Computed values

formula; space group; case; method; remark; total magnetic moment difference (cell with one vacancy minus perfect cell) [μB]
Zr₂Re₇N₁₄; #38; neutral missing N atom (v_N); r2SCAN; -; 0.00
Ca3MgTe4O16; P2; neutral O vacancy; r2SCAN; -; 0.00
DyRuB₂; #62; neutral missing Dy atom (v_Dy); PBEsol; 4f moments left out; 0.00
Zr5Pt2In4; Pbam; neutral In vacancy; r2SCAN; -; 0.00
Hf8CuAu3; P4/mmm; neutral Cu vacancy; r2SCAN; -; 0.00
Y₅ZrN₆; #12; neutral missing N atom (v_N); r2SCAN; -; 0.00
NaSr4SnSe2S2; P-42m; neutral Se vacancy; r2SCAN; -; 0.00
Ge5TeS9; P-4; neutral Ge vacancy; r2SCAN; -; 0.00
Si₃₉C₄₁; #5; neutral missing Si atom (v_Si); r2SCAN; -; 0.00
KLiBa₂Ge₄Te; #111; neutral missing Te atom (v_Te); r²SCAN+rVV10; -; 0.97
SrIrO4; C2/c; neutral O vacancy; r2SCAN; -; 2
Lu₂Zr₃S₉; #166; neutral missing S atom (v_S); r²SCAN+rVV10; -; 0.00
Lu7ScHf6N14; R-3; neutral N vacancy; PBEsol; -; 0.00
SrLaMgFeO₆; #11; neutral missing O atom (v_O); r²SCAN+rVV10; -; 1.73
NaBiSe₂; #166; neutral missing Bi atom (v_Bi); r²SCAN+rVV10; -; 1
Ca₁₅PoS₁₄; #164; neutral missing S atom (v_S); r2SCAN; -; 0.00